Calculated properties

When the (11-20) surface of Ru₂Ir₂CuAl₃ intermetallic in R-3m, rhombohedral (8.4 Å film) is calculated with r2SCAN, the density of electronic states g(E) within roughly 0.2 eV on either side of the Fermi level is 0.832 states/eV per atom. When the Ge₂K₂O₇Pb₂ (10-10) surface in P-3, trigonal (15.0 Å film) is calculated with r2SCAN, the calculated bandgap is 2.88 eV. We ran HSE06 on the (010) surface of mercury zinc sulfide (Hg₂ZnS₃) in Cmc2₁, orthorhombic (3.5 Å film) and found that its electron affinity is 3.80 eV. When VWRu intermetallic in P4/nmm, tetragonal is calculated with r2SCAN, the formation energy is -0.12 eV atom⁻¹. When Ti substituting for Hf (site 2 of 2) in Hf5NbN6 in R32 (1 in 20) is calculated with optB88-vdW, the density of electronic states g(E) within roughly 0.4 eV on either side of the Fermi level is 0.297 states/eV per atom. We ran r2SCAN on the Ga₂MgN₄Si (100) surface in I-42m, tetragonal (11.4 Å film) and found that its electron affinity is 5.63 eV. We ran PBEsol on Hg at the Al position in silver cadmium aluminum sulfide (AgCd₂AlS₄) in I-42m, tetragonal (1 in 4) and found that its substitution energy is 3.40 eV. When CoAuAgSn₂ intermetallic in P3m1, trigonal is calculated with PBEsol, the net magnetic moment μ is 0.03 μB/atom.